compound & symmetry & case & method & remark & net spin moment of the cell [μB] & largest spin moment on one atom [μB] \\
\hline
Ga3NPAs & P3m1 & neutral P vacancy (site 1 of 2), 48-atom cell & r2SCAN & doubtful: the moment doesn't fit the electron count, so bands are partly filled on this k-mesh & 1.187 & 0.121 \\
rhombohedral sodium lanthanum iron oxide (NaLa2FeO6) & R-3 & Co at the Fe position (Co_Fe), 1 of 4 replaced & r2SCAN & - & 11 & 2.487 \\
orthorhombic magnesium cobalt chromium sulfide (MgCoCrS4) & Imma & P at the S position (P_S) (next to 2 Co, 1 Cr and 1 Mg), 1 of 16 replaced & PBEsol & - & 11 & 2.678 \\
tetragonal rubidium nickel bromide (Rb2NiBr5) & I4mm & Cs at the Rb position (Cs_Rb), 1 of 8 replaced & r2SCAN & - & 4 & 0.919 \\
Sn2GeSi3N8 & R3m & neutral Sn vacancy (4-fold site), 28-atom cell & r2SCAN+rVV10 & doubtful: the moment doesn't fit the electron count, so bands are partly filled on this k-mesh & 2.785 & 0.632 \\
rhombohedral PrC3O6H3 & R3m & N at the O position (N_O) (3-fold site), 1 of 12 replaced & PBEsol & - & 3 & 1.603 \\
MgAc2O4 & I4/mmm & neutral Mg vacancy, 35-atom cell & MS-PBEl & - & 2 & 0.277 \\
trigonal ZrMo3S5Te3 & P3m1 & P at the S position (P_S) (site 4 of 5), 1 of 20 replaced & HSEsol & doubtful: the run may have ended in a false, metastable or unconverged electronic or spin state & 0.725 & 0.168 \\